{"formula": "GdPS", "sg": "Pnma, No. 62", "case": "(101) slab, outermost layer Gd, subsurface Gd and S, from the bulk band edges", "xc": "DFT-HSE06", "CBM depth below vacuum [eV]": 3.30}
{"formula": "AgAlO2", "sg": "Pna21, No. 33", "case": "Mg_Al defect", "xc": "DFT-HSE06", "remark": "further charges may be stable", "acceptor ionization energy (0/-) [eV]": 0.67, "(0/-) defect level below the bottom of the conduction band [eV]": 1.72}
{"formula": "L12 Pt3In", "sg": "Pm-3m", "case": "(111) surface, ending in Pt3In over Pt3In", "xc": "DFT-r2SCAN", "surface energy γ [J m⁻²]": 1.42}
{"formula": "Ca13Al14", "sg": "C2/m, No. 12", "case": "(110) slab, outermost layer CaAl2, subsurface Ca and, on the other side, outermost layer Ca, subsurface Ca and Ca", "xc": "DFT-r2SCAN", "mean surface excess energy per unit area [J m⁻²]": 0.82, "average isotropic surface stress (positive = tensile) [N/m]": 1.1}